r2SCAN+U predicts that monoclinic F8MnNi in C2/m has an energy of formation of -1.90 eV per atom. DFT-PBEsol predicts that tetragonal HSb2Ti6 in P-4m2 has an energy of formation of -0.47 eV per atom. DFT-r2SCAN gives cubic AlF6Tl3 in Fm-3m an energy of formation of -2.71 eV per atom. DFT-r2SCAN predicts that orthorhombic FeO5Sr4 in Pmmm has an energy of formation of -2.67 eV per atom. DFT-PBE gives orthorhombic BaDyLaMgS4Se in Cmc21 an energy of formation of -1.97 eV per atom. r2SCAN+U predicts that monoclinic AgCoF3 in C2/c has an energy of formation of -1.89 eV per atom. r2SCAN+U gives rhombohedral AlCl6Cr in R3 an energy of formation of -1.59 eV per atom. DFT-r2SCAN predicts that triclinic BO3Sb in P-1 (ISPIN = 1) has an energy of formation of -1.95 eV per atom. DFT-r2SCAN gives Cs2CoMnS4 in Imm2 an energy of formation of -1.06 eV per atom. DFT-r2SCAN predicts that orthorhombic B2BeW in Pnma has an energy of formation of -0.17 eV per atom. DFT-r2SCAN predicts that CuB2AsS2 in I-4m2 has an energy of formation of -0.24 eV per atom. DFT-r2SCAN gives trigonal CuSeTeY in P3m1 an energy of formation of -1.25 eV per atom. DFT-r2SCAN predicts that orthorhombic BeCuMg in Imma has an energy of formation of -0.10 eV per atom. DFT-r2SCAN gives monoclinic Eu2InPt2 in C2/c an energy of formation of -1.00 eV per atom. r2SCAN+rVV10 predicts that cubic AuCl6CsPd in F-43m has an energy of formation of -0.92 eV per atom. DFT-r2SCAN gives tetragonal GeSbTi in P4/nmm an energy of formation of -0.45 eV per atom. DFT-PBE gives hexagonal CuMn2Ni2Th in P6/mmm an energy of formation of -0.14 eV per atom. r2SCAN+U predicts that cubic FeO4P in I-43d has an energy of formation of -2.16 eV per atom. When FeO4P (phase not stated) is measured, the formation enthalpy is -299.6 kcal/mol (298 K). DFT-HSE06 predicts that AgCsF3 perovskite in I4/mcm has an energy of formation of -1.91 eV per atom. DFT-PBE gives VCr2ReB4 in Imm2 an energy of formation of -0.54 eV per atom. DFT-r2SCAN predicts that half-Heusler NbRuSb in F-43m has an energy of formation of -0.53 eV per atom. r2SCAN+rVV10 gives Be2As2O7 in P1 an energy of formation of -1.92 eV per atom. DFT-PBE gives orthorhombic B7C9La4 in Imm2 an energy of formation of -0.35 eV per atom. DFT-r2SCAN gives orthorhombic AlGaSc2 in Cmcm an energy of formation of -0.50 eV per atom.